Simulation summary

- bismoclite (bismuth oxychloride): r2SCAN+rVV10 largest principal effective mass of holes 6.43 mₑ, VB1–VB2 splitting at the VBM 0.33 eV, smallest vertical gap to the next band up among states near the conduction band edge 0.47 eV, smallest energy separation to the next band among states near the valence band maximum 0.00 eV
- Pt2Ag7 (P-3m1), (0001) surface: PET-MAD, on a structure that it relaxed and DFT didn't MLIP adsorption energy E<sub>ads</sub> of O at the MLIP-relaxed geometry 2.02 eV, ΔE<sub>ads</sub> of OOH (ML potential for both geometry optimisation and energy) 3.82 eV, ΔE_O* − ΔE_OOH* (ML potential, structure optimized with the same potential) -1.80 eV
- Ge–35% Si alloy with Ga and Sn concentrations of 10^20.12 and 10^20 cm⁻³ respectively, grown at 750 °C and a hydrogen partial pressure of 10^0 bar: r2SCAN (remark: in holes, at the solubility limit) log10 doping limit (cm⁻³) 20.69
- K3CaH5 (P4/mbm), ion: H, by: vacancy: the learned potential PET-MAD (on structures that it relaxed and DFT didn't) activation energy for H vacancy hopping (machine-learned force field) 0.25 eV, ML-potential V_H diffusion barrier E<sub>mig</sub> for transport in all three directions 0.61 eV
- sodium-doped ZnSe with a dopant concentration of 10^18.8 cm⁻³, annealed at 500 °C after growth at 1000 °C, an anion share of 1 and a hydrogen partial pressure of 10^−1 bar: HSE (33% exact exchange) with PBEsol spin-orbit shift acceptor ionization energy E<sub>A</sub> 0.0820 eV
- cubic diplatinum silicide (Pt<sub>2</sub>Si) (Fm-3m, #225), (111) face: PBE γ<sub>surf</sub> 1.12 J m⁻²
- Mg2Au3PaO6 (P6322): r2SCAN formation enthalpy -2.12 eV atom⁻¹
- hexagonal ThCuGe (P6<sub>3</sub>/mmc, #194): r2SCAN calculated density 9.77 g/cm³, cohesive energy E<sub>c</sub> 5.25 eV atom⁻¹